Crystal  Symmetry  Functional  net magnetic moment μ [μB per atom]
Ba$_{4}$HgSi  P2$_{1}$/m  DFT-r2SCAN  0.0
Ir$_{3}$OsP$_{3}$Te$_{3}$Se$_{2}$  R3  r2SCAN+rVV10  0.0